First-principles data

Formula; Case; Theory; Remark; log10 of the prefactor of the reaction from the adsorbed state in s⁻¹ at 250 °C; log10 of the surface reaction rate constant relative to the adsorbed state, k in s⁻¹, T = 250 °C
clean ruthenium (0001) surface; "reaction [C5H14NSi]* + Hf(MeCp)2Me2 → Me* + [C5H14NSi]Hf(MeCp)2Me* (Hf(MeCp)2Me2 = dimethylbis(methylcyclopentadienyl)hafnium) at a full inhibitor layer of (dimethylamino)trimethylsilane (bound by SiMe3(NMe2) → SiC5H14N* + ½ H2; 1.9 per nm²), cell footprint 1.57 nm², gas pressure set to 10 Pa"; transition-state theory on r2SCAN+rVV10; "not checked against measurements; from a constrained structure, not a true saddle; the top may be a constrained point on the way into the layer; with estimated vibrations"; 11.2; 4.0
clean TiN(100) surface; "reaction [C5H4N]* + Mo(CO)6 → [C5H4N]Mo(CO)5* + CO at a full inhibitor layer of pyridine (bound by pyridine → C5H4N* + ½ H2; 4.5 per nm²), cell footprint 1.78 nm², gas pressure set to 10 Pa"; transition-state theory on r2SCAN+rVV10; "not checked against measurements; from a constrained structure, not a true saddle; its electronic state is in doubt; with estimated vibrations"; 10.6; -40.6